Calculated properties

adsorbate-free Ni(111) surface, ordered monolayer of the thiol C11H25NS (R-SH → RS* + ½ H2, R = 11-aminoundecyl), 5.5 molecules per nm², 2 per cell by optB88-vdW on rev-vdW-DF2 geometries (remark: not checked against measurements) → reaction energy per molecule relative to the uncoated surface and gas-phase molecules (negative = favorable) -3.01 eV
amorphous Ga-Zn oxide (Ga:Zn = 1:5), Zn atom (neighbours O at 1.93, 1.97 and 2.04 Å; nearest metal Zn at 2.75 Å; 2.04 Å from the defect) at an O vacancy holding one H (charge 0; as H on metal; the missing O was bonded to 4 Zn; nearest metals Zn at 2.0 Å, Zn at 2.0 Å, Zn at 2.1 Å, Zn at 2.3 Å and Zn at 3.5 Å) by r²SCAN (remark: a learned potential made the glass; it may ionize in a larger cell; this form is never the stable one in HSE06) → spin-up minus spin-down s-electron count in the atomic PAW sphere 0.065 electrons, p contribution to the atom's net spin in its projector augmented-wave (PAW) sphere 0.056 electrons, d contribution to the atomic spin moment inside the PAW sphere 0.008 electrons
Pca2₁ HfO2 with 6.25% La on cation sites, compensated by vacancies on 1.56% of O sites, clamped to the polar phase's (111) plane at -3% biaxial strain, in its own lowest orientation, one quasi-random Hf30La2O63 cell by LDA (remark: not checked against measurements) → pseudocubic lattice parameter, shortest axis 4.973 Å, b_pc (a_pc ≤ b_pc ≤ c_pc) 5.014 Å, longest pseudocubic axis 5.148 Å
the reaction TiCpCl3* + SiCl3* → TiCpCl2* + SiCl4* on Si-terminated C49-TiSi2(021) (axes a < c < b) by harmonic transition-state theory on rev-vdW-DF2 (remark: this method missed its lab check on barriers; the surface itself rearranges; a lower path, on which other bonds change too, may exist) → log₁₀(k_−1/s⁻¹), reverse step, per site with θ = 1 for each reacting adsorbate, T = 300 °C -6.3
cubic gallium arsenide, pair made of an As antisite on the Ga site and Ga-site B, charge +2, atom: B with 4 As at 2.15 to 2.20 Å, part of the defect by r²SCAN → B Bader charge q (ground state) 0.23 e
the reaction Ni(CH2CHCH2)2* → Ni(CH2CHCH2)(CH2CCH2)* + H* on Si-terminated NiSi2(111) precovered with 5.2 CH2CHCH2 per nm², 1.15 nm² cell by r²SCAN+rVV10//rev-vdW-DF2 (remark: the same calculation in rev-vdW-DF2 missed its lab check on clean surfaces' barriers; the layer has a lower arrangement that the search missed; the surface itself rearranges; the search may have missed a lower arrangement of the layer; it binds differently on the clean surface) → change in transition-state energy from the clean surface, with both energies relative to the gas 3.42 eV
slab model of the orthorhombic Pca21 ZrO2 (001) surface (free-standing, 6 cation layers), polar axis c, 1×2 cell, with 2 × (OH⁻ added on the positive face and H⁺ added on the negative face), doped with 2 Lu for Zr and 1 O vacancy per 53 Å² cell, dopants in the middle layers by r²SCAN on r²SCAN+rVV10 geometries (remark: not checked against measurements; the doped film is only metastable; includes a rearrangement of a face; sensitive to the arrangement of H; its sign can depend on which middle layer the dopants took) → E_vac offset change vs. undoped film (P+ face minus P− face) -1.37 eV
GaSb (F-43m) with Te replacing 1.56% of the Sb atoms (2.7×10²⁰ cm⁻³), periodic array of neutral dopants, at the undoped r2SCAN+rVV10 lattice, no spin-orbit coupling by LAK on r²SCAN geometries (remark: not checked against measurements; the sampled k-points may miss some valleys) → Fermi level position above the CBM 0.384 eV